DFT results

Q: What does r2SCAN give for Nb3V8Zr [P3m1]?
A: The volume-normalized absorption cross section of a small nanosphere in water (400–700 nm) is 9.7 μm²/μm³ and the volume-normalized absorption cross section of a small nanosphere in water (700–1350 nm) is 3.1 μm²/μm³.

Task: estimate the r2SCAN result for P2Pd8Te [C2/m].
Answer: volume-normalized absorption cross section of a small nanosphere in water (400–700 nm) 19 μm²/μm³ and volume-normalized absorption cross section of a small nanosphere in water (700–1350 nm) 5.2 μm²/μm³

Q: What does r2SCAN give for Co3Cr [Pmmn]?
A: The volume-normalized absorption cross section of a small nanosphere in water (400–700 nm) is 9.5 μm²/μm³ and the volume-normalized absorption cross section of a small nanosphere in water (700–1350 nm) is 2.8 μm²/μm³.

Task: estimate the r2SCAN result for Ir3MgTi2 [P4/mmm].
Answer: volume-normalized absorption cross section of a small nanosphere in water (400–700 nm) 10 μm²/μm³ and volume-normalized absorption cross section of a small nanosphere in water (700–1350 nm) 4.2 μm²/μm³

Task: estimate the r2SCAN+rVV10 result for S4VZr [C2/m].
Answer: volume-normalized absorption cross section of a small nanosphere in water (400–700 nm) 13 μm²/μm³ and volume-normalized absorption cross section of a small nanosphere in water (700–1350 nm) 4.7 μm²/μm³

Task: estimate the r2SCAN result for Nb2Si6Ti [C222].
Answer: volume-normalized absorption cross section of a small nanosphere in water (400–700 nm) 8.1 μm²/μm³ and volume-normalized absorption cross section of a small nanosphere in water (700–1350 nm) 4.8 μm²/μm³

Task: estimate the r2SCAN result for Ag3Pd2 [P2_1/m].
Answer: volume-normalized absorption cross section of a small nanosphere in water (400–700 nm) 22 μm²/μm³ and volume-normalized absorption cross section of a small nanosphere in water (700–1350 nm) 5.4 μm²/μm³

Task: estimate the r2SCAN result for Cu3Si [Cmmm].
Answer: volume-normalized absorption cross section of a small nanosphere in water (400–700 nm) 15 μm²/μm³ and volume-normalized absorption cross section of a small nanosphere in water (700–1350 nm) 4.0 μm²/μm³

Task: estimate the r2SCAN result for CCoGaMn2 [P4/mmm].
Answer: volume-normalized absorption cross section of a small nanosphere in water (400–700 nm) 15 μm²/μm³ and volume-normalized absorption cross section of a small nanosphere in water (700–1350 nm) 7.4 μm²/μm³

Task: estimate the r2SCAN+rVV10 result for TaTe8Ti3 [R-3m].
Answer: volume-normalized absorption cross section of a small nanosphere in water (400–700 nm) 13 μm²/μm³ and volume-normalized absorption cross section of a small nanosphere in water (700–1350 nm) 9.3 μm²/μm³

Q: What does r2SCAN give for Ga2NbPt [P4/mmm]?
A: The volume-normalized absorption cross section of a small nanosphere in water (400–700 nm) is 13 μm²/μm³ and the volume-normalized absorption cross section of a small nanosphere in water (700–1350 nm) is 5.2 μm²/μm³.

Q: What does r2SCAN give for Al9Ca2Rh3 [Cmcm]?
A: The volume-normalized absorption cross section of a small nanosphere in water (400–700 nm) is 12 μm²/μm³ and the volume-normalized absorption cross section of a small nanosphere in water (700–1350 nm) is 8.3 μm²/μm³.